Calculations on random vacancies on the N sublattice of titanium nitride (TiN) (space group Fm3̄m) (12.0 defects per 100 lattice sites, i.e. 24% of the N sublattice, static lattice, directionally averaged) with r2SCAN + Kubo-Greenwood on PBEsol geometries (remark: not checked against measurements) yield a residual resistivity of 141 μΩ cm and a residual resistivity per defect concentration of 12 μΩ cm per % of sites.
Calculations on the etch step (*Ge)2(*GeF)SiF → the surface without it + SiF2(g) (SiF2 leaving, with its neighbour's F; Ge in place of three of the site's Si neighbours) on silicon (100)-(2×1) with a single fluorine on each dimer atom (A = 1.18 nm² per surface cell) with r2SCAN+rVV10 (remark: this method missed its lab check on desorption; for the first to leave a perfect terrace) yield a reaction energy (to the separated products) of 3.16 eV.
With r²SCAN, we obtain for a recoil event initiated on the oxygen sublattice of aluminum oxide (Al₂O₃) (corundum-type, 4-fold Al coordination, 190-atom cell, T = 0 K, single 24.8 eV recoil event along [-0.2 -0.8 1 -0.17], 61° from the vector to a bonded neighbor, aimed to pass 0.9 Å from the Al atom 3.1 Å ahead) (remark: not checked against measurements) an energy stored in the relaxed damage of 11.40 eV.
With r2SCAN with spin–orbit coupling + Boltzmann transport with a constant mean free path, we obtain for yttrium copper germanide (Y₂CuGe₆) (space group Amm2) (r2SCAN-optimized geometry with lattice parameters b < a < c) (remark: the same calculation in r2SCAN missed its lab check) an ordinary weak-field Hall coefficient at 295 K (negative if electron-like) (field along a) of 4.97 ×10⁻¹⁰ m³/C, an ordinary weak-field Hall coefficient at 295 K (negative if electron-like) (field along b) of 11.3 ×10⁻¹⁰ m³/C, an ordinary weak-field Hall coefficient at 295 K (negative if electron-like) (field along c) of 8.53 ×10⁻¹⁰ m³/C and an ordinary weak-field Hall coefficient at 295 K (negative if electron-like) (averaged over directions) of 8.28 ×10⁻¹⁰ m³/C.
Calculations on one Sc atom on a free-standing pristine MoSe₂ monolayer with the trigonal prismatic 1H structure with HSE06+rVV10 on r2SCAN+rVV10 geometries (remark: the same calculation in r2SCAN+rVV10 missed its lab check; a lower state that displaces an atom of the sheet isn't counted) yield a binding energy (at its deepest site, against the free atom, positive if bound) of 1.61 eV.
Calculations on isolated Nb atom on defective free-standing ML 1H-WSe₂ (one V_Se, upper Se sublayer) with r2SCAN+rVV10 (remark: this method missed its lab check) yield a binding energy (at its deepest site, against the free atom, positive if bound) of 5.35 eV, an energy relative to bulk Nb (at its deepest site) of 1.41 eV and an energy relative to an adatom on the pristine sheet (at its deepest site) of -3.65 eV.
Calculations on gaseous BF3(NH2Me) with PBE0-D3(BJ) yield a B-F distance (centre to ligand) of 1.373 Å, a B-N distance (centre to ligand) of 1.655 Å, an intrinsic atomic orbital charge on the central B of 0.89 e and a Bader charge on the central B of 2.44 e.
With rev-vdW-DF2, we obtain for the step Cu(CH₃CH(CH₂)NC(CH₃)NCH(CH₃)CH₃)* → Cu* + CH₃CH(CH₂)NC(CH₃)NCH(CH₃)CH₃* on the Al-terminated θ-CuAl₂(001) surface (remark: the saddle has no imaginary mode on a rigid slab; the surface itself rearranges) a Cu-N distance in the transition state (breaking bond) of 2.86 Å, a net Bader charge on the adsorbate in the transition state of -2.32 e and a zero-point correction to the forward barrier of -0.01 eV.
With r2SCAN+rVV10//rev-vdW-DF2, we obtain for the elementary step TiI₃* + * → TiI₂* + I* on Al₃Ti(110) with Al termination (remark: the same calculation in rev-vdW-DF2 missed its lab check) an activation barrier from the adsorbed reactant of 0.30 eV.
Calculations on gaseous As(SH) (name: (sulfanyl)arsenic) with r2SCAN-D4//ωB97X-D3(BJ) (remark: the singlet is spin-contaminated, so the true gap is probably about twice this) yield an electronic energy of the singlet relative to the triplet of 0.18 eV.
Calculations on P21/c-phase HfO₂ with 12.5% of cation sites La, 6.25% of cation sites Ge and 3.12% of O sites vacant to compensate charge (fully relaxed, single Hf₂₆La₄Ge₂O₆₂ SQS) with PBEsol (remark: not checked against measurements) yield a computed band gap (counting any defect levels) of 3.36 eV.
With r²SCAN, we obtain for an O atom (bonded to 2 In, 1 Ga and 1 Zn; 3.23 Å from the defect) at an O vacancy (charge 0; the missing O was bonded to 1 Ga and 2 Zn; nearest metals Zn at 1.5 Å, Ga at 1.7 Å, Zn at 1.9 Å, Zn at 3.2 Å and Zn at 3.5 Å) in a-InGaZnO₄ model prepared by cooling at 3 K/ps (remark: not checked against measurements; a learned potential made the glass; with the core hole its sign may differ) an initial-state O 1s binding-energy shift (relative to its element's mean in the defect-free film) of -0.23 eV and an initial-state O 1s binding-energy shift (relative to the same atom without the defect) of -0.09 eV.